{"compound": "LaCl2(C2H4)⁻ + Cl dissociation channel of isolated LaCl3(C2H4)⁻", "method": "ωB97M-V//ωB97X-D3(BJ)", "remark": "not checked against measurements", "dissociation energy at 0 K [eV]": 4.90}